First-principles data

- amorphous SiO2 on amorphous InGaZnO4 (model 2), added F atom (bonded to 1 Si at 1.64 Å and 1 In at 2.30 Å with an angle of 130°; 0.5 Å into the amorphous SiO2 from the interface) at an O vacancy with added F (charge +1; 0.5 Å into the amorphous SiO2 from the interface) in a stack: HSE06 (remark: one small model of the interface; includes a wider rearrangement of the stack) intrinsic-atomic-orbital (IAO) charge of F (ground state) -0.50 e
- Al2O3/In0.5Ga0.5As(001) stack (cation-terminated substrate), added F atom (bonded to 1 Ga at 1.79 Å; 0.5 Å into the amorphous Al2O3 from the interface) at a Ga dangling bond (backed by two As and one O) with added F (charge 0; 0.1 Å into the In0.5Ga0.5As from the interface) in a stack: HSE06 (remark: one small model of the interface; the alloy is an ordered stand-in) intrinsic-atomic-orbital (IAO) charge of F (ground state) -0.55 e
- m-HfO2(001) on a-SiO2, added F atom (bonded to 2 Hf at 2.08 to 2.10 Å with an angle of 153°; 0.9 Å into the monoclinic HfO2 from the interface) at an O vacancy with added 2 F (charge 0; 0.1 Å into the amorphous SiO2 from the interface) in a stack: HSE06 (remark: one small model of the interface; atoms move off their sites) intrinsic-atomic-orbital (IAO) charge of F (ground state) -0.48 e